First-principles data

Q: What does the Boltzmann equation for a metal (r2SCAN, scaled by Ziman's formula, with PBEsol's spin-orbit correction) give for Pt2Ga (Fm-3m) (spin-orbit: if heavy)?
A: The phonon-limited resistivity at 77 K from the Ziman formula (r2SCAN, including any spin-orbit correction) is 0.95 uOhm cm.

Task: estimate the the Boltzmann equation for a metal (r2SCAN, scaled by Ziman's formula, with PBEsol's spin-orbit correction) result for HfZrSi2 (Amm2) (spin-orbit: if heavy).
Answer: phonon-limited resistivity at 77 K from the Ziman formula (r2SCAN, including any spin-orbit correction) 1.56 uOhm cm

Task: estimate the the Boltzmann equation for a metal (r2SCAN, scaled by Ziman's formula, with PBEsol's spin-orbit correction) result for Mg2Ti3WN6 (R3m) (spin-orbit: if heavy).
Answer: phonon-limited resistivity at 77 K from the Ziman formula (r2SCAN, including any spin-orbit correction) 8.73 uOhm cm

Q: What does the Boltzmann equation for a metal (r2SCAN, scaled by Ziman's formula, with PBEsol's spin-orbit correction) give for Sc8Sb7Te (Fm-3m) (spin-orbit: if heavy)?
A: The phonon-limited resistivity at 77 K from the Ziman formula (r2SCAN, including any spin-orbit correction) is 2.63 uOhm cm.